At the PBEsol level, neutral antisite Al on the Co sublattice (Al_Co) in IrCo₂Al₃ (No. 123) (simulation box of 24 atoms) shows a N(E) within ~0.4 eV of E_F of 0.401 states/eV per atom, a spin polarization around the Fermi energy of 5.94 %, a total magnetic moment per cell of 1.263 μ_B and a maximum spin magnetic moment on a single atom of 0.363 μ_B. According to HSE06+D3, a neutral vacancy on the Be sublattice (V_Be) in ordered BeCl₁.₅I₀.₅ (No. 8) (simulation box of 36 atoms) (remark: doubtful: the result may have an error that comes from the set-up or the analysis) has a mean outward NN displacement Δr around the defect of 0.193 Å.